{"compound": "a-SiO2 (4.1 OH/nm²)", "system": "reaction O-[C6H15Si]* + Hf(NMe2)4 → O-Hf(NMe2)3* + [C6H15Si]NMe2 (Hf(NMe2)4 = tetrakis(dimethylamido)hafnium) at a full inhibitor layer of butyl(dimethylamino)dimethylsilane (bound by SiMe2(nBu)(NMe2) + H* → SiC6H15* + C2H7N; 2.1 per nm²), less one molecule per cell,, cell footprint 1.45 nm²", "method": "optB88-vdW//r2SCAN+rVV10", "remark": "not checked against measurements; an unconfirmed saddle; one patch of a glass that a learned potential made; the slab has a lower form", "TS energy relative to separated reactants [eV]": 0.68, "ETS − EIS, with the adsorbed state as initial state (IS) [eV]": 2.12}